Computed values

With RPBE at r2SCAN's lattice, we obtain for a vacancy on the O sublattice complexed with a P atom occupying a Ge lattice site (V_O–P_Ge) in alpha-quartz GeO2 (#152) (charge -1, C1 symmetry, local vibrational mode: the 2nd highest of 7, mainly a stretch of O-P) (remark: its lab check passed, but had no case like this) a harmonic vibrational frequency of 999 cm-1.
With harmonic transition-state theory on rev-vdW-DF2, we obtain for the reaction Ni(CH2CHCH2)2* → Ni(CH2CHCH2)(CH2CCH2)* + H* on Si-terminated NiSi2(111) precovered with 15.6 Ni per nm² (1.15 nm² cell) (remark: this method missed its lab check on clean surfaces' barriers; an adsorbed state may be short-lived; may be too fast, as any rise to the separated fragments isn't counted) a base-10 logarithm of the forward reaction rate constant in s⁻¹ at 200 °C of 4.8, a base-10 logarithm of the forward reaction rate constant in s⁻¹ at 300 °C of 6.2 and a base-10 logarithm of the forward reaction rate constant in s⁻¹ at 400 °C of 7.2.
With r²SCAN, we obtain for a Ti atom (bonded to 4 N at 2.00 to 2.09 Å, 1 F at 2.27 Å and 1 O at 2.29 Å; bonded to the added F; in the electrode's outer plane) at F on N's site (in the electrode's outer plane) in a stack of HfO2 (monoclinic, (010) orientation) between TiN(001) electrode layers (remark: one small model of the interface; the stack has a lower, rebuilt form) a Bader atomic charge QB(Ti) in the electronic ground state of 1.76 e.
With PBEsol ΔSCF on HSE06 geometries, we obtain for a Zr atom (bonded to 1 H at 2.00 Å and 6 O at 2.06 to 2.20 Å; bonded to the added H; 1.6 Å into the orthorhombic Hf0.5Zr0.5O2 from the interface) at an O vacancy with added 2 H (charge +2; at the interface) in a stack of orthorhombic Hf0.5Zr0.5O2(100) on amorphous SiO2 (remark: atoms' shifts narrowly missed their lab check; one small model of the interface; the alloy is an ordered stand-in) an EB(Zr 3d, with defect) − EB(Zr 3d, same atom without defect) of 0.69 eV, a Zr 3d binding-energy shift excluding final-state screening, vs. the same atom with no defect of 0.83 eV and a Zr 3d ΔBE, final-state part (with defect minus without, same atom) of -0.14 eV.
Calculations on Me2NH/Nb(110) (clean surface) (coverage 0.81 per nm², intact) with r2SCAN+rVV10 yield a shortest adsorbate–surface N–Nb distance of 2.36 Å and a largest change in carbon-nitrogen bond length on adsorption of 0.025 Å.
With DD-RSH-CAM, we obtain for Sn on Te's site in BiSbTe3 (P2/m) (an ordered alloy, on the 2n site with 1 Sb + 2 Bi neighbours at a mean 3.04 Å) (remark: an unsure finite-size correction; spin-orbit coupling matters here, and is left out; a charge may not be stable; this method missed its lab check) a (2+/0) charge transition level above the VBM of 0.04 eV and a (2+/0) charge transition level below the CBM of 0.43 eV.
With r2SCAN + defect scattering theory, we obtain for a vacancy on the Ni sublattice complexed with interstitial C (V_Ni–C_i) in NiAl3 (#62) (remark: not checked against measurements; a host atom left its site as it relaxed; another form has nearly the same energy) an orientationally averaged specific residual resistivity (dilute limit) of 47.5 μΩ cm per at.%, a Δρ0,a/c in the dilute limit of 56.4 μΩ cm per at.%, a residual resistivity increase per at.% of defects along [010], dilute limit of 34.9 μΩ cm per at.% and a specific residual resistivity along the c axis (dilute limit) of 51.0 μΩ cm per at.%.
Calculations on an O atom occupying a N lattice site complexed with a C atom occupying a N lattice site (O_N–C_N) in wurtzite AlN (charge +1, spin 1/2, about C1 symmetry, nucleus: C with 4 Al at 1.91 to 2.04 Å, part of the defect and with the most spin) with PBEsol on HSE06 geometries yield an isotropic ¹³C hyperfine coupling constant of 25.4 MHz, an axial component b of the carbon-13 hyperfine tensor (A∥ = a + 2b) of 46.8 MHz and an atomic spin population (Voronoi partitioning) of 0.524 electrons.
Calculations on gaseous BiBr (name: bismuth monobromide) with binary-encounter-Bethe (BEB) theory on G0W0 levels//ωB97X-D3(BJ) (remark: not checked against measurements) yield an electron collisional ionisation rate coefficient in a Maxwellian plasma with kT_e = 2 eV of 8.1e-16 m³/s, an electron collisional ionisation rate coefficient in a Maxwellian plasma with kT_e = 3 eV of 5e-15 m³/s, an electron collisional ionisation rate coefficient in a Maxwellian plasma with kT_e = 5 eV of 2.4e-14 m³/s and an electron collisional ionisation rate coefficient in a Maxwellian plasma with kT_e = 10 eV of 9.7e-14 m³/s.
With r2SCAN+rVV10 with HSE06 band edges, we obtain for a Co atom occupying a Cd lattice site (Co_Cd) in CdMg3Te4 (#215) (an ordered alloy) (remark: this method missed its lab check on levels) an E_ZPL (hole capture, initial charge -1) of 2.18 eV, a lattice relaxation energy for hole capture by the -1 charge state of 0.19 eV, an average phonon energy for hole capture in charge state -1 of 30 meV, a lower-bound Huang-Rhys factor for capture of a hole by the defect with charge -1 of 6.2, a classical barrier for nonradiative hole capture in charge state -1 of 5.38 eV and a luminescence band width at 300 K for capture of a hole by the defect with charge -1 of 0.24 eV.
Calculations on a vacancy on the As sublattice (V_As) in zinc-blende AlAs (net spin 0 μB at charge +1 and 1 μB at charge 0) with DD-r2SCAN (remark: one charge is never the lowest (negative U)) yield a generalised configuration coordinate offset ΔQ between the +1 and 0 charge states of 4.75 amu^½ Å and a ΔR_max between charge states +1 and 0 of 0.29 Å.
Calculations on a Zr atom occupying a Si lattice site complexed with a Hf atom occupying a Si lattice site (Zr_Si–Hf_Si) in alpha-quartz SiO2 (charge +1, spin 1/2, about C1 symmetry, nucleus: O with 1 Hf at 2.08 Å and 1 Zr at 2.19 Å, with the most spin) with HSE yield a smallest-magnitude principal value of the ¹⁷O hyperfine tensor of 87.1 MHz, an intermediate-magnitude principal value of the ¹⁷O hyperfine tensor of 89.0 MHz, a largest-magnitude principal value of the ¹⁷O hyperfine tensor of -298 MHz and a core correction A1c to the ¹⁷O Fermi-contact hyperfine coupling of 110 MHz.
Calculations on a pristine Si-N bond near the interface of nitrided SiO2 on the Si(001) substrate (0.0 Å into the amorphous SiO2 from interface 2, total charge 0, reaction: Si-N + H2 → Si-H + H-N) with HSE06 + transition-state theory with a kT/h prefactor (remark: one path at one site in one model; not checked against measurements) yield a log10 of the ZPE-corrected forward rate constant in s⁻¹ at 125 °C of -8.2, a log10 of the ZPE-corrected forward rate constant in s⁻¹ at 400 °C of 0.7, a log10(k_rev/s⁻¹) with zero-point energy correction at 125 °C of -0.9 and a log10(k_rev/s⁻¹) with zero-point energy correction at 400 °C of 5.0.
With HISS, we obtain for N on O's site near the interface of amorphous HfO2 on amorphous InGa3Zn2O8 (0.6 Å into the amorphous InGa3Zn2O8 from interface 1) (remark: one site in one model; a metastable level in HSE06; the glass itself may hold the carrier; includes a wider rearrangement of the stack; an unsure charge correction; the same calculation in HSE06 missed its lab check) an Et − Ev (+5/+4), a-InGa3Zn2O8 of 3.14 eV.
Calculations on an Os atom occupying a Ti lattice site (Os_Ti) in rutile TiO2 (#136) (charge 0, spin 1, about D2h symmetry, nucleus: Ti with 6 O at 1.91 to 2.00 Å, 3.59 Å from the atom with the most spin, mean of 4 alike) with HSE yield an atomic spin population (Voronoi partitioning) of 0.017 electrons, a Ns↑ − Ns↓ in the atom's PAW sphere of 0.001 electrons, an atomic p spin population ρp (PAW sphere) of 0.001 electrons and an atomic d spin population ρd (PAW sphere) of 0.016 electrons.
Calculations on a shorted capacitor of polar (Pca21) Hf0.5Zr0.5O2 (001) between Mo(110) electrodes (8 cation planes thick, ordered alloy, bcc Mo strained to fit the film, abrupt single-domain model, polarization counted from cubic fluorite, with 1 O added for each outermost cation at its top interface) with TASK on r2SCAN+rVV10 geometries (remark: not checked against measurements; such voltages were far off in lab checks, mostly with the wrong sign) yield a (φn^top − φn^bottom)/e at zero displacement field of 0.29 V.
With r2SCAN+rVV10, we obtain for wurtzite Al0.67Sc0.33N in which Hf replaces 2.08% of the cations and C replaces 2.08% of the anions (stress-free, one quasi-random Al31Sc16HfCN47 cell, lowest unconstrained path found for polarization reversal in 48 formula units) (remark: not checked against measurements) a ferroelectric switching barrier of 65.3 meV per formula unit.
Calculations on the band of the antisymmetric C-H stretch of CH2 bonded to C and Zn (mixed with the antisymmetric C-H stretch of CH3 bonded to C; one mode per cell) at the reacting site after the step ZnEt2 → ZnEt* + Et* on uncovered (0001) face of ruthenium (1.0 nm² cell) with r2SCAN+rVV10 (remark: not checked against measurements; the product may have lower forms) yield an IIR per cell (E ⊥ surface) of 0.2 km/mol.
Calculations on a Cl atom (bonded to Al of the surface) of the adsorbed product of the step AlCl3 → AlCl2* + Cl* on uncovered (111) face of aluminum (coverage 0.91 per nm²) with r2SCAN+rVV10 (remark: the product may have lower forms) yield a Cl–Al(surf) bond length of 2.19 Å and a height above the topmost non-hydrogen atom of the adsorbate-free surface of 2.5 Å.
Calculations on a Ti atom occupying an In lattice site complexed with a N atom occupying an O lattice site (Ti_In–N_O) in bixbyite In2O3 (charge +1, spin 1/2, on the In site with 6 O at a mean 2.19 Å, about C1 symmetry, nucleus: Ti with 5 O at 1.90 to 2.19 Å and 1 N at 2.02 Å, part of the defect, 2.02 Å from the atom with the most spin) with r2SCAN on HSE06 geometries (remark: this charge is never the stable one) yield an atomic spin population (Voronoi partitioning) of -0.029 electrons.
With HSE, we obtain for an interstitial atom of H sitting inside the free-standing GaS monolayer (remark: such sites, shapes and spins missed their lab check) a net spin magnetic moment (q = +1) of 0.0 μB, a shortest H–Ga bond length, charge state +1 of 1.69 Å, a Bader charge of H for the defect in charge state +1 of -0.47 e, a net spin magnetic moment (q = 0) of 1 μB, a shortest H–Ga bond length, charge state 0 of 1.91 Å and a Bader charge of H for the defect in charge state 0 of -0.39 e.
Calculations on the recoil ejection of Cl from the surface of bare p(2×2) buckled-dimer (100) surface of germanium modified by adding 4.7 HCl per square nanometer (kick along the outward normal to the Cl atom, which has 1 Cl-Ge bond to the surface and is outermost, 1.28 nm² cell at 0 K, one trajectory after a recoil of 4.224 eV) with r2SCAN molecular dynamics yield a strongest attractive force pulling the chlorine atom back towards the surface of 2.32 eV/Å, a height of the Cl atom above its initial position when the force peaks of 0.59 Å, an ejection angle from the surface normal as the Cl clears the surface of 14 degrees, a lateral KE of the ejected Cl as it comes clear of 0.03 eV, a slab kinetic energy at the moment of Cl escape of 0.23 eV and a maximum atomic displacement in the slab as the Cl atom clears the surface of 0.85 Å.
Calculations on an O atom (bonded to 3 In and 1 Zn; 2.74 Å from the defect) at an O vacancy holding one H (charge +1; as H on metal; the missing O was bonded to 3 In; nearest metals In at 1.9 Å, In at 2.0 Å, In at 2.1 Å, In at 3.6 Å and In at 3.7 Å) in amorphous ternary oxide containing indium and zinc in a mole ratio of 5 to 1 with LAK on r2SCAN geometries (remark: such values missed their lab check; a learned potential made the glass; the sign means little, as η is near 1) yield a ¹⁷O quadrupole coupling C_Q (eQV_zz/h) of 2.80 MHz.
Calculations on vanadium (V, which isn't a vacancy) on Al's site in Ga3AlP4 (P-43m) (an ordered alloy) with r2SCAN with HSE06 band edges (remark: such peaks were too low in GaN; this method missed its lab check on levels) yield an emission maximum assuming radiative hole capture by a center of charge -1 of 1.67 eV.
Calculations on an O atom (bonded to 1 Ga and 2 Zn; 2.53 Å from the defect) at an O vacancy (charge 0; the missing O was bonded to 2 Ga and 1 Zn; nearest metals Ga at 1.4 Å, Ga at 1.7 Å, Zn at 2.3 Å, Ga at 3.1 Å and Ga at 3.1 Å) in amorphous ternary oxide containing gallium and zinc in a mole ratio of 2 to 1 with r²SCAN (remark: not checked against measurements; a learned potential made the glass; with the core hole its sign may differ) yield an initial-state contribution to the O 1s binding energy shift from the average over O atoms in the defect-free film of -1.03 eV and an O 1s binding energy shift in the initial-state approximation, relative to the same atom without the defect of 0.35 eV.
Calculations on gaseous Zr(OiPr)2 (name: diisopropoxozirconium) with G0W0@ωB97X-D3(BJ)//ωB97X-D3(BJ) (remark: not checked against measurements; a ground state's spin is unsure; spin-contaminated) yield a binding energy of the occupied level numbered 19 from the HOMO, degenerate sets counted once of 37.0 eV.
Calculations on the reaction MoF5* → MoF4* + F* on Si-terminated tetragonal MoSi2(112) precovered with 19.4 Mo per nm² (1.24 nm² cell) with harmonic transition-state theory on RPBE//rev-vdW-DF2 (remark: the surface itself rearranges; the barrier may be far too high, as the top wasn't joined to the reactant; no saddle, as the path falls straight to the products; may be too fast, as any rise to the separated fragments isn't counted; further bonds break past the saddle) yield a log10 of the reactive sticking coefficient at 300 °C of 0.0.
Calculations on interstitial Cu complexed with an Al atom occupying a Hf lattice site (Cu_i–Al_Hf) in monoclinic HfO2 (charge +3, spin 1/2, about C1 symmetry, nucleus: O with 1 Al at 2.03 Å, 3 Hf at 2.22 to 2.70 Å and 1 Cu at 2.36 Å, 2.47 Å from the atom with the most spin) with HSE yield an atomic p spin population ρp (PAW sphere) of 0.086 electrons.
Calculations on a Sc atom occupying a Si lattice site complexed with an As atom occupying a Si lattice site (Sc_Si–As_Si) in 4H-SiC (#186) (on the hexagonal site of Si and the quasi-cubic site of Si, net spin 1 μB at charge +1 and 0 μB at charge 0) with r²SCAN (remark: one charge would lose its carrier to a band; such values missed their lab check) yield a lattice relaxation energy in charge state +1, starting from the relaxed structure of charge state 0 of 0.18 eV, a Huang–Rhys factor in charge state +1, starting from the geometry of charge state 0 of 3.3, a ħΩ (charge +1, +1/0 configuration coordinate) of 37 meV, a lattice relaxation energy in charge state 0, starting from the relaxed structure of charge state +1 of 0.33 eV, a Huang–Rhys factor in charge state 0, starting from the geometry of charge state +1 of 5.9 and a ħΩ (charge 0, +1/0 configuration coordinate) of 47 meV.
Calculations on diamond (Fd-3m) with Te on 1.56% of the C sites (2.8×10²¹ cm⁻³) (periodic array of neutral dopants, at the undoped r2SCAN lattice, site symmetry 3m, no spin-orbit coupling) with r²SCAN (remark: not checked against measurements; another form is close in energy, and other methods may prefer it) yield a valence-band shift ΔEv relative to the undoped crystal, aligned at the host cores of 0.088 eV, an unfolded weight at the valence band edge Ev of 90 % and a Te contribution to the valence band maximum of 5.9 %.
With rev-vdW-DF2//r2SCAN+rVV10, we obtain for the etch step *OH + *OH → *O + H2O(g) (H2O forming from OH and a neighbouring OH; once the site has reacted with 2 HCl) on bare tetragonal SrTiO3(001), TiO2-ended (1.21 nm² cell) (remark: not checked against measurements; a better way to the gas may need less; the initial surface may have a lower form) an overall activation energy with desorption included, taken as the largest climb from any state to a later one of 1.73 eV.
Calculations on an O atom (bonded to 3 Ga and 1 Zn at 1.85 to 2.45 Å) in amorphous Ga-Zn oxide (Ga:Zn = 5:1) (defect-free, quenched sample 3) with r2SCAN with semicore states (remark: such values missed their lab check; a learned potential made the glass) yield a ¹⁷O quadrupole coupling C_Q (eQV_zz/h) of 3.96 MHz.